DFT results

ωB97M-V//ωB97X-D3(BJ) gives the gas-phase dissociation SbCl3(SMe2) → SbCl3 + Me2S (remark: not checked against measurements) an energy required to break the bond at T = 0 K of 0.40 eV.
RPBE ΔSCF on r2SCAN+rVV10 geometries predicts that a surface Cu atom (bonded to 9 Cu, and to N of the adsorbate; 0.2 Å above the adsorbate-free surface's top heavy atom; one of 4 alike) beside the adsorbed product of the step Ti(NMe2)3* → Ti(NMe2)2* + NMe2* (earlier: Ti(NMe2)4 dissociates at its bond to NMe2) on pristine copper (111) substrate (θ = 1.14 nm⁻²) (remark: its lab check passed, but had no case like this; the product may have lower forms) has a Cu 2p3/2 core-level binding energy relative to EF (calibrated against one experimental peak) of 932.47 eV and a XPS chemical shift of Cu 2p3/2 from the substrate component of -0.34 eV.
r2SCAN+rVV10 on rescaled r2SCAN geometries gives an interstitial P atom (P_i) in AlOs [Pm-3m] (lowest-energy site, P coordinated by 2 Al and 4 Os, P from PH3 with H2 as by-product) (remark: not checked against measurements) an E_sol (no ZPE) of 3.57 eV and a solution energy E_sol with r²SCAN ZPE of 3.43 eV.
PBEsol gives the band of the Mo-O stretch of O bonded to Mo (one mode per cell) at the reacting site before the step O-MoOCl3* + H2O → O-MoOCl2(OH)* + HCl (earlier: MoOCl4 binds at O-H and loses Cl as HCl) on low-cristobalite SiO2(101) (single-silanol coverage: 4.9 nm⁻²) (cell area 1.6 nm²) an average length of the stretching bonds of 1.658 Å.
LAK on r2SCAN geometries gives an O atom (bonded to 5 Zn; to 4 Zn without the defect; 3.34 Å from the defect) at interstitial H (charge -1; as a hydroxyl; nearest metals Zn at 2.4 Å, Zn at 2.6 Å, Zn at 2.6 Å, Zn at 2.6 Å and Zn at 2.7 Å) in amorphous Ga-Zn mixed oxide with a molar Ga-to-Zn ratio of 1:2 (remark: such values missed their lab check; a learned potential made the glass; metals trap two of the electrons, and in HSE06 such forms are almost never as stable as charge +1; includes a lasting rearrangement of the glass) a ¹⁷O quadrupolar coupling constant C_Q of -4.00 MHz.
HISS gives interstitial H near the interface of Hf0.5Zr0.5O2/SiO2 on Si(001) (2.3 Å into the amorphous Hf0.5Zr0.5O2 from interface 2, the first interface of SiO2 with Hf0.5Zr0.5O2, bonded to 1 O at charge +1, bonded to 2 Hf at charge -1) (remark: one site in one model; includes a wider rearrangement of the stack; the H stays a proton, with its electrons on the stack's own atoms; not converged with the cell's size; the same calculation in HSE06 missed its lab check) a spacing of the (q/q−1) and (q+1/q) charge transition levels, U_eff = ε(q/q−1) − ε(q+1/q), at q = 0 of -1.71 eV.
HSE06 gives an O dangling bond (backed by one Ge) with added H near the interface of GeO2 on Ge(111) (5.3 Å from interface 2 on the amorphous GeO2 side) (remark: one site in one model; a lower structure may be missing; not checked against measurements) a H binding energy (positive if bound) relative to interstitial H 4.7 Å into amorphous GeO2, Fermi level at the VBM of Ge of 2.20 eV, a H passivation (binding) energy vs. interstitial H at 4.7 Å depth in amorphous GeO2, EF − EV = Eg/2 in Ge, positive if bound of 2.20 eV and an E_bind(H) referenced to H interstitial 4.7 Å deep in a-GeO2, EF = EC of Ge, positive for binding of 2.20 eV.
HSE06 predicts that a Si vacancy with added 4 H near the interface of SiO2 on Si0.75Ge0.25(001) strained to Si (at a depth of 3.5 Å in the Si0.75Ge0.25 from interface 1) (remark: one site in one model; a nearby site is lower; a lower state of another sort isn't counted; not checked against measurements) has a binding energy vs. 4 free H atoms (bound if > 0), Fermi energy at the conduction-band minimum of Si0.75Ge0.25 of 11.28 eV.
RPBE//rev-vdW-DF2 gives the CH3CH2OH* → CH3CH2O* + H* step on the (0001) facet of Ru precovered with 1.3 hfac per nm² (1.59 nm² cell, hfac: hexafluoroacetylacetonate) (remark: not checked against measurements) a ΔE_rxn (species adsorbed separately) of -0.40 eV.
HSE06 predicts that the complex formed by a native O interstitial and an Al atom occupying a Zn lattice site (O_i–Al_Zn) in ZnGaInO4 [P2/m] (ordered cation arrangement, net magnetization 1 μB (q = 0), 0 μB (q = -1)) (remark: one charge is never the lowest (negative U)) has an E(0/-1) - E_VBM of 1.82 eV and an E_CBM - E(0/-1) of 1.20 eV.
PBEsol predicts that the band of the bend of NH bonded to two Si (one mode per cell) at the reacting site before the step N-H* + SiMe3(NMe2) → N-SiMe3* + HNMe2 on amorphous Si3N4 with 4.3 NH2 and 4.3 NH per nm² (1.2 nm² cell) (remark: not checked against measurements; one small patch, and a learned potential made the glass) has an absolute IR intensity A per cell (E-field perpendicular to the surface) of 1.3 km/mol.
PBEsol on r2SCAN geometries predicts that Ni impurity in AlMo3 [Pm-3n] (element-rich limits at μi = μi(pure element) or where a vacancy formation energy reaches zero, other compounds neglected) (remark: the same calculation in r2SCAN missed its lab check; this route is in doubt) has an activation energy for Mo-vacancy-mediated diffusion at equilibrium under Mo-rich conditions, referenced to the most stable site of 6.76 eV and an equilibrium Ea for Mo-vacancy-assisted diffusion from the ground-state site, Al-rich of 5.42 eV.
DD-PBE0 on HSE06 geometries gives the complex formed by a vacant Si site and a vacant O site (VSi–VO) in ZrSiO4 [I4_1/amd] (q = -3, S = 1/2, approximate Cs symmetry) a total net spin on oxygen atoms of 0.28 electrons, a total net spin on silicon atoms of 0.01 electrons and a total net spin on zirconium atoms of 0.71 electrons.
r2SCAN+rVV10//rev-vdW-DF2 gives the reaction Al(iPr-amd)Cl* → AlCl* + iPr-amd* on Al/Cu-terminated θ-CuAl2(101) (iPr-amd: N,N'-diisopropylacetamidinate) (remark: this method puts whole depositions too far uphill) a ΔE_rxn (species adsorbed separately) of 0.52 eV.
HSE06 ΔSCF on r2SCAN+rVV10 geometries predicts that an Al atom (in CH3Al; bonded to C, and to 2 N and Ga of the surface) of reacted AlMe3 (split into CH3Al (on Ga and N) and 2 × CH3 (on Ga)) on clean (10-10) surface of GaN (θ = 1.01 nm⁻²) (remark: not checked against measurements; other products may be lower) has an Al 2p3/2 chemical shift referenced to Al bonded to 3 C in trimethylaluminum (TMA) vapor of -0.13 eV.
r²SCAN predicts that Sn-substituted R3m InGaZnO4 (Zn-site fraction 6.25%, dopant density 7.7×10²⁰ cm⁻³) (crystal with separate Ga and Zn layers, neutral dopants in a periodic supercell, undoped r2SCAN lattice parameters, without SOC) (remark: not checked against measurements; one dopant per cell can't show mixed charge states) has a number of free electrons per dopant atom of 2.